formula; system; method; remark; shortest axis of the pseudocubic unit cell [Å]; bpc (apc ≤ bpc ≤ cpc) [Å]; longest pseudocubic lattice parameter [Å]
non-polar orthorhombic (Pbcn) HfO2 with La on 3.12% of the cation sites and P on 3.12% of the cation sites; stress-free, one quasi-random Hf30LaPO64 cell; GGA-PBEsol; not checked against measurements; 4.944; 5.198; 5.702
polar orthorhombic ZrO₂ (space group Pca2₁); epitaxial constraint: polar phase (101), biaxial strain +3%, orientation chosen by lowest energy for this phase; r2SCAN meta-GGA; not checked against measurements; 5.100; 5.224; 5.316
polar orthorhombic (Pca21) ZrO2 with Mg on 6.25% of the cation sites and compensating vacancies on 3.12% of the O sites; clamped to the polar phase's (001) plane at -2% biaxial strain, in its own lowest orientation, one quasi-random Zr30Mg2O62 cell; r2SCAN meta-GGA; not checked against measurements; 4.976; 5.152; 5.290
P42/nmc tetragonal ZrO₂, Al on 12.5% of cation sites, compensating O vacancies on 3.12% of O sites; Zr₂₈Al₄O₆₂ SQS supercell, one configuration, matched to the polar phase's (001) plane at -2% biaxial strain, own lowest-energy orientation; DFT-LDA; "not checked against measurements; the tetragonal cell is distorted, and is tetragonal only on average"; 4.884; 5.066; 5.129